Computed values

HSE predicts that the nitrogen-tin pair (N_i–Sn_Si) in diamond cubic silicon (net spin 0 μB at charge +1 and 1 μB at charge 0) (remark: such values missed their lab check) has a Franck–Condon relaxation energy in charge state +1 after a vertical transition from charge state 0 of 0.11 eV, a mean number of phonons emitted (Huang–Rhys factor) on relaxing in charge state +1 from the charge 0 geometry of 5.7, a 1D effective phonon energy ħΩ, charge +1, +1/0 CCD of 20 meV, a Franck–Condon relaxation energy in charge state 0 after a vertical transition from charge state +1 of 0.11 eV, a mean number of phonons emitted (Huang–Rhys factor) on relaxing in charge state 0 from the charge +1 geometry of 5.6 and a 1D effective phonon energy ħΩ, charge 0, +1/0 CCD of 20 meV.
HSE gives platinum in an interstitial position (Pt_i) in alpha-aluminum oxide (net spin 0 μB at charge 0 and 1 μB at charge -1, in a metastable form at charge 0) (remark: one charge is never the lowest (negative U); such values missed their lab check) a Franck–Condon relaxation energy in charge state 0 after a vertical transition from charge state -1 of 1.41 eV.
r²SCAN predicts that a scandium substitutional on hafnium (Sc_Hf) in ordered Hf0.5Zr0.5O2 [Pc] (net spin 1 μB at charge 0 and 0 μB at charge -1) (remark: the same atoms are lower as another defect; from an extrapolated curve; such values missed their lab check) has a Franck–Condon relaxation energy in charge state 0 after a vertical transition from charge state -1 of 0.77 eV and a mean number of phonons emitted (Huang–Rhys factor) on relaxing in charge state 0 from the charge -1 geometry of 22.
HISS predicts that the hydrogen-boron pair (H_i–B_Al) in wurtzite aluminum nitride (net spin 1 μB at charge 0 and 0 μB at charge -1, in a metastable form at charge -1) (remark: one charge is never the lowest (negative U); such values missed their lab check) has a Franck–Condon relaxation energy in charge state 0 after a vertical transition from charge state -1 of 1.48 eV, a mean number of phonons emitted (Huang–Rhys factor) on relaxing in charge state 0 from the charge -1 geometry of 23, a 1D effective phonon energy ħΩ, charge 0, 0/-1 CCD of 62 meV, a Franck–Condon relaxation energy in charge state -1 after a vertical transition from charge state 0 of 1.24 eV, a mean number of phonons emitted (Huang–Rhys factor) on relaxing in charge state -1 from the charge 0 geometry of 16 and a 1D effective phonon energy ħΩ, charge -1, 0/-1 CCD of 71 meV.
HSE gives the hydrogen-silicon pair (H_i–Si_N) in beta-silicon nitride [P63/m] (on the N site with 3 Si neighbours at a mean 1.74 Å, net spin 0 μB at charge 0 and 1 μB at charge -1) (remark: one charge is never the lowest (negative U); such values missed their lab check) a Franck–Condon relaxation energy in charge state 0 after a vertical transition from charge state -1 of 1.78 eV and a Franck–Condon relaxation energy in charge state -1 after a vertical transition from charge state 0 of 1.05 eV.
DD-r2SCAN predicts that an iridium substitutional on titanium (Ir_Ti) in rutile (titania) (net spin 0 μB at charge -1 and 1 μB at charge -2) (remark: depends on the cell's size; from an extrapolated curve; such values missed their lab check) has a Franck–Condon relaxation energy in charge state -2 after a vertical transition from charge state -1 of 0.69 eV and a mean number of phonons emitted (Huang–Rhys factor) on relaxing in charge state -2 from the charge -1 geometry of 20.
r²SCAN predicts that the hydrogen-vacancy pair (H_i–V_Si) in 4H-silicon carbide (on the hexagonal site of Si, net spin 2 μB at charge -1 and 1 μB at charge -2, in a metastable form at charge -2) (remark: the spin is unsure; such values missed their lab check) has a Franck–Condon relaxation energy in charge state -1 after a vertical transition from charge state -2 of 0.31 eV, a mean number of phonons emitted (Huang–Rhys factor) on relaxing in charge state -1 from the charge -2 geometry of 4.8, a 1D effective phonon energy ħΩ, charge -1, -1/-2 CCD of 54 meV, a Franck–Condon relaxation energy in charge state -2 after a vertical transition from charge state -1 of 0.29 eV, a mean number of phonons emitted (Huang–Rhys factor) on relaxing in charge state -2 from the charge -1 geometry of 4.2 and a 1D effective phonon energy ħΩ, charge -2, -1/-2 CCD of 59 meV.
DD-r2SCAN predicts that the vacancy-nitrogen pair (V_O–N_O) in monoclinic gallium(III) oxide (on the O site with 3 Ga neighbours at a mean 1.91 Å and the O site with 4 Ga neighbours at a mean 2.01 Å, net spin 0 μB at charge +1 and 1 μB at charge 0, in a metastable form at charge +1) (remark: one charge is never the lowest (negative U); from an extrapolated curve; such values missed their lab check) has a Franck–Condon relaxation energy in charge state 0 after a vertical transition from charge state +1 of 2.47 eV.